Computed values

cation-codoped polar orthorhombic HfO2 containing Y (6.25% of cation sites) and Ta (6.25% of cation sites), epitaxial constraint: polar phase (001), biaxial strain -2%, orientation of lowest energy for this phase, 1 SQS, Hf28Y2Ta2O64 by r²SCAN+rVV10 (remark: not checked against measurements) => theoretical energy gap (counting any defect levels) 4.22 eV
α-Al2O3 in R-3c, C on O's site, net spin 1 μB at charge -1 and 0 μB at charge -2, in a metastable form at charge -2 by DD-r²SCAN (remark: such barriers missed their lab check, and real ones can be far lower) => classical activation energy for electron capture at charge -1, from the CC diagram 0.74 eV, Marcus electron-capture barrier, q = -1 0.69 eV
SiH3CH3(a) → CH3(a) + SiH3(a) on Si-terminated NbSi2(10-12) with 7.8 adsorbed CH3O per nm², A = 1.53 nm² by optB88-vdW//rev-vdW-DF2 (remark: the same calculation in rev-vdW-DF2 missed its lab check on clean surfaces' barriers; the surface itself rearranges; the layer rearranges into a higher form than its reference, and a lower one may exist; only an estimate, as no saddle converged) => Ea,rev (from separately adsorbed products) 1.48 eV, energy of the activated complex relative to the reactant in the gas phase 2.12 eV
a-In-Zn-O (cation ratio In:Zn = 1:2), O atom (of a hydroxyl; neighbours Zn at 2.00 Å (which has 5 O), In at 2.15 Å (5 O); H at 0.987 Å; 0.99 Å from the defect) at an O vacancy holding two H (charge +2; as one H on metal and a hydroxyl; the missing O was bonded to 2 In and 1 Zn; nearest metals Zn at 1.9 Å, In at 2.0 Å, In at 2.0 Å, In at 3.2 Å and Zn at 3.9 Å) by r2SCAN (remark: such values missed their lab check; a learned potential made the glass) => ¹⁷O NMR quadrupolar coupling parameter C_Q -4.73 MHz, ηQ 0.71
O2 on clean amorphous HfO2, intact molecule, surface coverage 0.84 nm^-2 by r²SCAN+rVV10 (remark: one small patch, and a learned potential made the glass) => Q_Bader(adsorbate), net -0.01 e, change in vacuum level on adsorption -0.26 eV, absolute Hirshfeld spin moment of the adsorbate 1.91 μ_B
zinc-blende InP in F-43m, N on P's site next to Si on In's site, charge +1 by r2SCAN (remark: such values missed their lab check, which had only other elements; one k-point can split like atoms by about 0.3 eV) => mean initial-state P 2p binding energy shift of 3 atoms at 2.8 Å from the defect centre, relative to the pristine crystal 0.58 eV, mean initial-state In 3d binding energy shift of 3 atoms at 2.9 Å from the defect centre, relative to the pristine crystal 0.81 eV, mean initial-state P 2p binding energy shift of 6 atoms at 4.3 Å from the defect centre, relative to the pristine crystal 0.21 eV, mean initial-state In 3d binding energy shift of 2 atoms at 4.3 Å from the defect centre, relative to the pristine crystal 0.26 eV, mean initial-state In 3d binding energy shift of 2 atoms at 5.1 Å from the defect centre, relative to the pristine crystal 0.41 eV
Cu(111) (clean), band of the C-C stretch of CH bonded to two C and Cu (mixed with the C-C stretch of CH bonded to two C; the lower in wavenumber of 2 such; one mode per cell) at the reacting site after the step RuCp2 → Ru(C5H5)* + C5H5*, simulation cell of 0.9 nm² by rev-vdW-DF2 (remark: not checked against measurements; the product may have lower forms) => integrated IR absorption intensity per cell, polarised along the surface normal 0.0 km/mol
an O vacancy near the interface of amorphous HfO2 on monolayer WS2, 5.1 Å into the amorphous HfO2 from interface 2, at a site bonded to 3 Hf by HSE06+D3(BJ) (remark: one site in one model; one charge is only metastable; this method missed its lab check) => Et − EV (+1/0, ML WS2) 2.35 eV, (+1/0) charge transition level relative to the monolayer WS2 CBM, measured downward -0.28 eV, Et − Ev (+1/0), a-HfO2 3.66 eV, E_CBM(a-HfO2) − ε(+1/0) 1.89 eV
Si0.5Ge0.5(100)-(2×1), with one F on each dimer atom, etch step F2(g) → F (on a further Ge) + F (on its neighbour Si and the site's own Ge), with the surface's Si-Ge (the named bond) parted (the first reaction of F2 near the Ge-Si back bond of (*Si)2(*SiF)GeF), near the site: one Si atom starts bonded to Si at 2.35, Ge at 2.39, Ge at 2.40, Ge at 2.40 Å, 1.22 nm² cell by transition-state theory on rev-vdW-DF2//r²SCAN+rVV10 (remark: r2SCAN+rVV10 missed its lab check on barriers; another bond may react more easily; one random arrangement of the alloy) => log10 of the rate per empty site in s⁻¹ for gas-phase reactant at 1 Torr crossing the barrier at 250 °C 4.4, log10 of the rate per empty site in s⁻¹ for gas-phase reactant at 1 Torr crossing the barrier at 600 °C 4.0
Ru(0001) with 1 ML of H in fcc sites, Ga atom (in a molecule with no bond to the surface; bonded to 3 C) of intact adsorbed GaEt3, surface coverage 0.99 nm⁻² by r²SCAN ΔSCF on r²SCAN+rVV10 geometries (remark: not checked against measurements; a charge-transfer final state, so the main line may lie higher) => ΔBE Ga 2p3/2 + φ (ref. Ga bonded to 3 C in gaseous GaEt3, φ of the adsorbate-free surface) -1.55 eV, final-state (screening) part of the Ga 2p3/2 shift (relative to Ga bonded to 3 C in gaseous GaEt3, after adding the adsorbate-free surface's work function) -1.61 eV
bare Ir(111), band of the antisymmetric C-H stretch of CH3 bonded to Ir (2 modes per cell) at the reacting site after the step GaMe3 → GaMe2* + Me*, 1.0 nm² cell by r²SCAN+rVV10 (remark: the product may have lower forms) => average bond length for the stretching mode 1.093 angstrom, Cartesian IFC between the bonded atoms in the bond direction 30.1 eV/Å²
ordered Ga0.875Al0.125As in F-43m, Sn_Al center, chemically ordered alloy by r²SCAN with HSE06 band edges (remark: this method missed its lab check) => most positive thermodynamically stable charge state 1 e, lowest stable charge state 0.00 e
F-terminated m-HfO2(-111) (18.3 F nm⁻²), reaction HfH2* + F* + H2(g) → HfH3* + HF(g) at a top Hf atom (originally bonded to 6 F; already out on the surface, 6.3 Å from its lattice site), on a reconstructed surface, cell area 1.31 nm² by r²SCAN+rVV10 (remark: not checked against measurements; includes a rearrangement of the surface; the surface has many rebuilt forms, and lower ones may exist; the surface is metastable, as it has a lower form) => reaction energy for uptake of the ligand 1.79 eV
a bilayer of SnSSe (Se-Sn-S from the bottom) on HfSe2 in AbC CbA stacking, sites lettered from the bottom, anions in capitals, strained to a common lattice by HSE06-D3(BJ) on r²SCAN+rVV10 geometries (remark: not checked against measurements) => potential step (top vacuum minus bottom vacuum) -276.4 mV
hafnium(IV) silicate in I41/amd, V_Si center, charge +2, spin 2, about Cs symmetry, nucleus: O with 1 O at 1.32 Å and 1 Hf at 2.27 Å, 6.44 Å from the atom with the most spin by HSE06 (remark: a lower, rearranged state exists; the state is in doubt; the sign means little, as η is near 1) => ¹⁷O nuclear quadrupole coupling e²Qq/h 14.4 MHz, quadrupolar asymmetry parameter ηQ 0.97
near-interface N_O plus F in an a-SiO2/a-InGaZnO4 stack, at a depth of 6.5 Å in amorphous InGaZnO4 from interface 1 by r2SCAN (remark: one site in one model; includes a wider rearrangement of the stack; an unsure charge correction; not checked against measurements) => binding energy with respect to atomic F (positive = exothermic binding), q = +4 → +4 3.62 eV, binding energy with respect to atomic F (positive = exothermic binding), q = +3 → +3 4.28 eV, binding energy with respect to atomic F (positive = exothermic binding), q = +2 → +2 3.65 eV
R3m phase of InGaZnO4 with tantalum impurities occupying 4% of the gallium lattice sites (4.9×10²⁰ per cm³), periodically doped crystal, Ga and Zn segregated by layer, neutral dopants, cell held at the pristine r2SCAN size and shape, no spin-orbit interaction by LAK on r²SCAN geometries (remark: not checked against measurements) => EF − EC 1.086 eV
N2H4(ads) → NH2NH(ads) + H(ads) on Rh(211) at a CH2CHCH2 precoverage of 2.8 nm⁻², 1.07 nm² surface supercell by harmonic transition-state theory on r²SCAN+rVV10//rev-vdW-DF2 (remark: the same calculation in rev-vdW-DF2 missed its lab check on clean surfaces' barriers; the slab's lower magnetic state isn't used) => log10 of the forward rate constant in s⁻¹ at 200 °C 6.8, log10 of the forward rate constant in s⁻¹ at 300 °C 7.9, log10 of the forward rate constant in s⁻¹ at 400 °C 8.7
reaction Ti(N(CH3)2)2(NH3)(Cp)* → Ti(N(CH3)2)(NH3)(Cp)* + N(CH3)2* on N/Ti-terminated TiN(100) by RPBE//rev-vdW-DF2 (remark: the barrier may be too low, as DFT didn't follow the whole path) => ETS − EIS, with the adsorbed reactant as initial state 0.76 eV
hexagonal gallium mononitride, Au_i center, charge +2, spin 1/2, about Cs symmetry, nucleus: Ga with 4 N at 1.90 to 2.01 Å and 1 Ga at 2.73 Å, 5.69 Å from the atom with the most spin by r²SCAN on HSE06 geometries (remark: the isotropic part lacks core polarization; in a test radical the isotropic part was over 25% off the all-electron value) => ⁶⁹Ga isotropic hyperfine coupling -4.84 MHz, axial hyperfine coupling constant b of ⁶⁹Ga (with A∥ = a + 2b) -0.39 MHz
slab of Pca2_1 Hf0.5Zr0.5O2(001) in contact on both sides with the (001) surface of short-circuited rhodium electrodes, 8 cation layers thick, ordered alloy, fcc Rh strained to match the film, abrupt interfaces, single domain, polarization relative to cubic fluorite by PBEsol in Quantum ESPRESSO on r²SCAN+rVV10 geometries (remark: not checked against measurements; the electrode is strained by up to 6.2%; an electrode reconstructed) => through-thickness electric field in the film (positive along P, negative against it) 3.8 MV/cm
gas-phase protolysis WH(CH3O)Cp2 + CH3OH → W(CH3O)2Cp2 + H2 by ωB97X-D3(BJ) => ΔS_rxn at 298 K and 1 bar -56.4 J/(mol K), ZPE contribution to the enthalpy of reaction -18.5 kJ mol⁻¹
SiH2Cl2 on the clean SrO-terminated tetragonal SrTiO3(001) surface, intact molecule, surface coverage 0.83 nm^-2 by rev-vdW-DF2//r²SCAN+rVV10 (remark: not checked against measurements; the real surface's reconstruction is left out; a bond of the surface opens) => adsorption energy, defined as E(adsorbate/surface) − E(surface) − E(free adsorbate) -2.77 eV
the first transition state in the aqueous cleavage of the Si-N bond of SiF3-NHSi(NH2)3 (a cluster model of silicon nitride) by H3PO4, 3 further explicit waters, etchant at 1 mol/L, associative path; at this point: Si-O forms by B3LYP-D4/C-PCM => r(Si–N_leaving) 1.698 angstrom, unsigned wavenumber of the imaginary mode 174 1/cm, length of the partially formed Si-O bond 2.278 angstrom, angle between the incoming and leaving groups at the reaction center 85 °
AlN(0001), with three F for every four top Al atoms, surface Al atom (bonded to 3 N, and to F of the adsorbate; 4.4 Å below the adsorbate-free surface's top heavy atom) beside reacted CF2 (split into C (on Al and N) and 2 × F (on Al)), coverage 1.00 per nm² by r²SCAN ΔSCF on r²SCAN+rVV10 geometries (remark: its lab check passed, but had no case like this; the slab has an unscreened polarization field; other products may be lower) => Al 2p3/2 XPS shift due to final-state effects, measured from the substrate's own peak 0.19 eV
solid Ti2(C6H15NSi)2(NMe2)4 (C6H15NSi has SMILES CC[Si]([N-2])(CC)CC), 2 formula units per primitive cell of the P21/c molecular crystal by r²SCAN+rVV10//rev-vdW-DF2 (remark: the same calculation in rev-vdW-DF2 missed its lab check on differences between like compounds; melting and decomposition are ignored) => decimal logarithm of the saturated vapour pressure in Pa at 200 °C 0.4, decimal logarithm of the saturated vapour pressure in Pa at 250 °C 1.9
F-covered Au(100) at a coverage of 17.8 F atoms/nm², starting from the clean surface, reaction HF(g) → F(surface) + 1/2 H2(g), cell area 1.34 nm² by rev-vdW-DF2//r²SCAN+rVV10 (remark: r2SCAN+rVV10 missed its lab check; a rebuilt layer, which a real surface needn't reach) => coverage-averaged reaction energy, 0 → this coverage 1.08 eV
monoclinic zirconium(IV) oxide in P21/c, Sc_Zr–Ta_Zr pair, q = 0 by r2SCAN => 2-atom average QTAIM charge for the lower-valued of 2 kinds of O site 3.1 Å from the defect centre -1.31 e, Bader charge of one O atom 3.1 Å from the defect center (higher value of the 2 types at that distance) -1.26 e, net Bader charge of one zirconium atom located 3.2 Å from the centre of the defect 2.66 e, net Bader charge of one oxygen atom located 3.2 Å from the centre of the defect -1.29 e, net Bader charge of one oxygen atom located 3.7 Å from the centre of the defect -1.33 e, net Bader charge of one oxygen atom located 3.9 Å from the centre of the defect -1.35 e
single Sb atom adsorbed at the B step edge (triangular microfacet) of Al(111) by PBEsol => relative energy of the lower-edge step site (terrace = 0) -0.378 eV
p(2×2) asymmetric-dimer phase of bare Ge(100), band of the umbrella of CH3 bonded to Si (3 modes per cell) at the reacting site after the step SiMe3(NMe2) → SiMe3* + NMe2*, simulation cell of 1.3 nm² by PBEsol (remark: not checked against measurements; the product may have lower forms; rough, from few k-points) => total in-plane IR intensity per cell (both components added) 230 km/mol
a-In-Zn-O (cation ratio In:Zn = 1:1), O atom (neighbours Zn at 2.00 Å (which has 4 O), In at 2.05 Å (3 O), In at 2.18 Å (6 O), In at 2.26 Å (6 O); 3.74 Å from the defect) at an O vacancy holding one H (charge 0; as H on metal; the missing O was bonded to 2 In and 1 Zn; nearest metals Zn at 1.9 Å, In at 2.1 Å, In at 2.9 Å, In at 3.2 Å and In at 3.4 Å) by LAK on r²SCAN geometries (remark: a learned potential made the glass; it may ionize in a larger cell; this form is never the stable one in HSE06) => s-orbital spin population in the atom's PAW sphere 0.004 electrons, p-orbital spin population in the atom's PAW sphere 0.045 electrons
product complex (PC) for the ligand exchange GaH2(CH3)(g) + AlH3(g) → GaH3(g) + AlH2(CH3)(g), multiplicity = 1 by r²SCAN-D4//ωB97X-D3(BJ) (remark: not checked against measurements) => relative enthalpy ΔH at 298 K (isolated reactants taken as zero) -154.6 kJ mol⁻¹